* orthorhombic ClF3Ge (space group Cmc2_1, No. 36), at 3 GPa: rVV10 volume per atom 15.6 A^3/atom